At the PBEsol ΔSCF on r²SCAN+rVV10 geometries level, a surface O atom (bonded to H and Hf, and to Hf of the adsorbate; accepting an H bond from O; 1.7 Å below the adsorbate-free surface's top heavy atom) beside the adsorbed product of the step O-Hf(C5H5)(NMe2)2* + H2O → O-Hf(C5H5)(NMe2)(OH)* + HNMe2 (earlier: HfCp(NMe2)3 binds at O-H and loses NMe2 as HNMe2) on amorphous HfO$_2$ bearing 6.7 OH groups per square nanometer (coverage 0.84 per nm²) (remark: its lab check passed, but had no case like this; one small patch, and a learned potential made the glass; the product may have lower forms) shows an E$_B$(O 1s) (adsorbate-free surface E$_{vac}$ = 0, calibrated to one experimental line) of 535.84 eV and a XPS chemical shift of O 1s from the substrate component of 1.33 eV.
At the r²SCAN ΔSCF on r²SCAN+rVV10 geometries level, a surface O atom (bonded to 3 Mo, and to W of the adsorbate; 0.2 Å above the adsorbate-free surface's top heavy atom) beside intact adsorbed WCl5 on Mo(110)-(2×1)-O (θ = 1/2, 3-fold hollow sites) (coverage 0.89 per nm²) (remark: its lab check passed, but had no case like this; partly dissociated, with a bond stretched by over 18%; at best metastable, as a reacted form is lower; may include a change of magnetic state) shows an O 1s core-level binding energy relative to E$_F$ (calibrated against one experimental peak) of 530.98 eV.
At the r²SCAN ΔSCF on r²SCAN+rVV10 geometries level, an O atom (in C4H13N2OSn; bonded to H and Sn, and to Ga of the surface) of the adsorbed product of the step O-Sn(NMe2)3* + H2O → O-Sn(NMe2)2(OH)* + HNMe2 (earlier: Sn(NMe2)4 binds at O-H and loses NMe2 as HNMe2) on hydroxylated β-Ga$_2$O$_3$(010) at a terminal OH coverage of 5.8 nm⁻² and a bridging OH coverage of 5.8 nm⁻² (coverage 0.73 per nm²) (remark: its lab check passed, but had no case like this; the product may have lower forms) shows an E$_B$(O 1s) (adsorbate-free surface E$_{vac}$ = 0, calibrated to one experimental line) of 536.74 eV, a XPS chemical shift of O 1s from the substrate component of 1.00 eV, an initial-state O 1s chemical shift referenced to the substrate signal of 0.31 eV and an O 1s final-state shift vs. the substrate line of 0.69 eV.
At the r²SCAN ΔSCF on r²SCAN+rVV10 geometries level, a surface O atom (bonded to H and Zr, and to Si of the adsorbate; 0.1 Å above the adsorbate-free surface's top heavy atom) beside intact adsorbed Si2H6 on hydroxylated monoclinic ZrO2(-111), with 4.5 bridging OH per nm² (coverage 0.75 per nm²) (remark: its lab check passed, but had no case like this; a bond of the surface opens) shows an E$_B$(O 1s) (adsorbate-free surface E$_{vac}$ = 0, calibrated to one experimental line) of 536.62 eV, a XPS chemical shift of O 1s from the substrate component of 1.96 eV, an initial-state O 1s chemical shift referenced to the substrate signal of 0.80 eV and an O 1s final-state shift vs. the substrate line of 1.16 eV.
At the PBEsol ΔSCF on r²SCAN+rVV10 geometries level, a surface O atom (bonded to Si, and to Mo of the adsorbate; 0.4 Å below the adsorbate-free surface's top heavy atom) beside reacted Mo(NMe2)4 (inserted into a surface Si-O bond) on amorphous SiO$_2$ bearing 4.1 fluorine atoms per square nanometer (coverage 0.69 per nm²) (remark: its lab check passed, but had no case like this; one small patch, and a learned potential made the glass; the surface is metastable, as it has a lower form; other products may be lower) shows an E$_B$(O 1s) (adsorbate-free surface E$_{vac}$ = 0, calibrated to one experimental line) of 535.85 eV and a XPS chemical shift of O 1s from the substrate component of -2.93 eV.